Calculated properties

C6H18ClN3O7S (P31c) / r²SCAN+rVV10 / mean atoms-in-molecules (AIM) charge on C 0.43 e / mean atoms-in-molecules (AIM) charge on H 0.38 e / mean atoms-in-molecules (AIM) charge on O -1.32 e / mean atoms-in-molecules (AIM) charge on N -1.17 e / mean atoms-in-molecules (AIM) charge on S 4.05 e / mean atoms-in-molecules (AIM) charge on Cl -0.75 e
CoFe2Br8 (C2/m) / r²SCAN+U+rVV10 / mean atoms-in-molecules (AIM) charge on Co 1.14 e / mean atoms-in-molecules (AIM) charge on Fe 1.41 e / mean atoms-in-molecules (AIM) charge on Br -0.49 e
K$_{2}$Ni$_{3}$Te$_{4}$ (Fmmm) / r²SCAN+rVV10 / mean atoms-in-molecules (AIM) charge on K 0.80 e / mean atoms-in-molecules (AIM) charge on Ni 0.03 e / mean atoms-in-molecules (AIM) charge on Te -0.42 e
BaLaCuSe3 (Pnma) / r²SCAN+rVV10 / mean atoms-in-molecules (AIM) charge on Ba 1.42 e / mean atoms-in-molecules (AIM) charge on La 1.84 e / mean atoms-in-molecules (AIM) charge on Cu 0.31 e / mean atoms-in-molecules (AIM) charge on Se -1.19 e